Crystal	Symmetry	System	Functional	Remark	Result
LaGa$_{5}$Pb	P4/nmm, No. 129	-	DFT (PBEsol)	-	magnetization M 0.00 μ_B/atom
Ge3SiO8	P3221	(10-10) surface	DFT (r2SCAN)	perhaps lowered by a distortion	surface energy γ 1.55 J m-2
Ca$_{3}$MgSnTe$_{5}$	R3m, No. 160	-	DFT (r2SCAN)	-	B$_{0}$ 42 GPa
Mg30CoFeO32	P4/mmm	-	r²SCAN+U	the magnetic order is undecided	magnetization M 0.02 μ_B/atom